Computed values

With r2SCAN on HSE06 geometries, we obtain for the point defect Pt(Si) in 4H-SiC (4H polytype, charge -2, spin 1, on the hexagonal site of Si, about C3v symmetry, nucleus: C with 3 Si at 1.80 to 1.81 Å and 1 Pt at 2.13 Å, 2.13 Å from the atom with the most spin) (remark: the ground state is unsure; in a test radical the isotropic part was over 25% off the all-electron value) a ¹³C Fermi contact term a of -3.06 MHz and an anisotropic ¹³C HFC A_aniso (A∥ = A_iso + 2A_aniso) of -0.66 MHz. Calculations on B on C's site next to S on C's site in C (Fd-3m) (charge 0, spin 1/2, about Cs symmetry, nucleus: C with 3 C at 1.51 to 1.54 Å and 1 S at 1.76 Å, 1.76 Å from the atom with the most spin) with HSE06 yield a ¹³C Fermi contact term a of 115 MHz, an anisotropic ¹³C HFC A_aniso (A∥ = A_iso + 2A_aniso) of 6.40 MHz, a N↑ − N↓ in the atom's Voronoi cell of 0.061 electrons, an integrated s spin density inside the atomic PAW sphere of 0.015 electrons and a PAW-sphere p spin population of the atom of 0.032 electrons.